Bi3InS2SeTe3 (Imm2, No. 44) / PBEsol (remark: doubtful: the cell and its end members may not have kept one structure) / energy of mixing from In4S2SeTe3 and Bi4S2SeTe3 in the Imm2 structure -3.112 meV/atom